First-principles data

At the r2SCAN level, a neutral W vacancy (Vac_W) (site 1 of 2) in monoclinic Cr2W3VB4 [C2] (30-atom host supercell) shows an average displacement of first-nearest-neighbor atoms away from the defect site of -0.053 Å and a largest host-atom relaxation distance of 0.060 Å. According to PBEsol+DMFT, a substitutional Nb impurity at the Ti site (NbTi) in cubic AlCoMoTi [F-43m] (12.5% Nb doping) has a largest lasting magnetic moment of any d shell in the paramagnetic regime of 0.539 μB and a largest instantaneous d-electron local moment of 1.740 μB. According to PBEsol, a substitutional Sc impurity at the Zr site (ScZr) in a sheet of TiZrSe2Te2 (1 out of 12) has a unit-cell parameter a of 3.657 Å, a length of lattice vector b of 6.369 Å, an out-of-plane distance between the outermost atoms of 3.654 Å, a mean dopant-site bond length (CN = 6) of 2.722 Å and a relative change in area per atom of 0.137 %. At the PBEsol+DMFT level, a neutral O vacancy (VO) (site 1 of 3) in double perovskite CoCa2TeO6 (40-atom host supercell) shows a largest lasting magnetic moment of any d shell in the paramagnetic regime of 2.889 μB and a largest instantaneous d-electron local moment of 2.917 μB. At the HSE06 level, a thin film exposing the (100) face of RhRu5Ta6 (approximately 12 Å in thickness, {110}-oriented with respect to the parent tetragonal axes) shows a calculated energy band gap of 0.00 eV. At the r2SCAN level, the (100) surface of La3AuAg3 [Imm2] (5.6 Å film) shows an E_surf of 0.89 J m⁻². At the r2SCAN level, the (100) surface of CrAs2 [C2/m] (15.3 Å film) shows a net spin moment of 0.30 μ_B/atom. At the HSE06 level, a substitutional Zn impurity at the Cu site (ZnCu) (next to 8 Cu) in beta1-AlCu3 (8.33% Zn doping) (remark: doubtful) shows a density of states within about 0.4 eV of the Fermi energy of 0.264 states/eV per atom. According to PBEsol, a substitutional Al impurity at the Ga site (AlGa) in Heusler GaMnCo2 [Fm-3m] (1 out of 8) has a density of states within about 0.4 eV of the Fermi energy of 0.703 states/eV per atom, a near-E_F spin polarization of 60.43 %, a net spin magnetic moment per cell of 32.55 μB and a largest atomic spin magnetic moment of 2.671 μB. According to HSE06, the (110) surface of Ga3PAs2 [C2221] (15.9 Å film) has an electron affinity of 3.70 eV. According to r2SCAN, monoclinic In7AlP2Sb6 [Pm] has a density of 5.262 g/cm^3, a mean nearest-neighbour (NN) spacing of 2.702 Å, a unit-cell parameter a of 7.768 Å, a length of lattice vector b of 4.482 Å, a c-axis length of 14.94 Å and an angle between the a and c axes of the conventional cell of 99.96 °. At the r2SCAN level, orthorhombic Cd3Mg2Se2Te3 [F222] shows a volume per atom of 32.0 Å3/atom. According to vdW-DF3-opt1, CuAu-ordered InCuS2 [P-4m2] has an elastic stiffness constant C33 of 94.71 GPa, an elastic stiffness constant C44 of 34.06 GPa and a Hill-averaged Poisson ratio of 0.350. According to HSE06, a substitutional Pt impurity at the Ag site (PtAg) (site 3 of 4) in triclinic Ag2TeS [P1] (1 out of 16) (remark: doubtful: it includes the strain energy of another functional's geometry) has an energy of substitution of -0.06 eV. According to r2SCAN, the (11-20) surface plane of rhombohedral Cu5AgCo [R3m] (5.2 Å slab) has a net spin moment of 0.28 μ_B/atom. At the PBEsol+D3(BJ) level, monoclinic Al3Ga3SbP2As3 [Cm] shows a directional harmonic mean hole mass ⟨1/m_h*⟩⁻¹ of 0.206 m₀. At the HSE06 level, Mn substituting for Nb (5-fold site) in γ-Nb4N3 [I4/mmm] (1 in 20) (remark: doubtful: it includes the strain energy of another functional's geometry) shows an energy of substitution of 1.36 eV. According to r2SCAN, hexagonal Al6Ag3CuSc2 [P-6m2] has a volume per atom of 17.3 Å3/atom. At the r2SCAN level, the (100) surface of CdHg4SeTe4 [Imm2] (9.1 Å film) shows an electron affinity of 4.39 eV. At the PBEsol level, orthorhombic In8CoY2 [Cmmm] shows a density of states within about 0.4 eV of the Fermi energy of 0.406 states/eV per atom. According to PBEsol, the (11-20) surface plane of trigonal LiCsTeCl6 [P312] (9.9 Å slab) has a calculated minimum direct energy gap of 1.310 eV. According to HSE06, the (0 1 0) surface plane of orthorhombic Ni2PtCo3Fe4 [Amm2] (5.4 Å slab) has a calculated energy band gap of 0.00 eV. At the HSEsol level, Te substituting for S in HfSn3S2Se6 [P2/m] (1 in 4) shows a calculated HOMO-LUMO gap of 0.184 eV. At the LDA level, a neutral N interstitial defect (N_i) in cubic TaTiSr2O6 [Fm-3m] (30-atom host supercell) shows a density of states within about 0.4 eV of the Fermi energy of 0.303 states/eV per atom. At the MACE-MPA-0 (machine-learned potential) level, a neutral S vacancy (Vac_S) (site 3 of 7) in monoclinic VW3S7Se [Pm] (24-site supercell, all Δμ = 0 relative to the elemental phases) (remark: doubtful: it includes the strain energy of another functional's geometry) shows a defect formation enthalpy ΔH_f of 2.26 eV. At the rev-vdW-DF2 level, 4Hc-TaSe2 shows a density of states within about 0.4 eV of the Fermi energy of 0.672 states/eV per atom. According to HSE06, the (1 0 0) surface plane of tetragonal GaPtBa [P4/nmm] (4.6 Å slab) has a workfunction of 1.97 eV. According to PBEsol, the (1 1 0) surface plane of tetragonal PdCoFeMn [P4mm] (5.8 Å slab) has a mean nearest-neighbour (NN) spacing of 2.421 Å, a film thickness measured between the outermost atomic centers of 4.170 Å and a shortest interatomic distance d_min of 2.280 Å. At the PBEsol level, Mg4Cd4S4Te3Se [I4/mmm] shows a volume per atom of 22.2 Å3/atom. According to PET-OMat-S (machine-learned potential), the (101) surface of LaPd4Sn2 [I4/mcm] (8.8 Å film) has an E_surf of 1.01 J m⁻². According to SCAN+rVV10, tetragonal Bi2RhCa [P4/nmm] (remark: doubtful: it includes the strain energy of another functional's geometry) has a heat of formation of -0.54 eV per atom. At the PBEsol level, a neutral Sr-on-Mg antisite defect (SrMg) (site 1 of 3) in tetragonal Al2Mg6Sr [P4/mmm] (72-site supercell, all Δμ = 0 relative to the elemental phases) shows a defect formation enthalpy ΔH_f of 0.73 eV.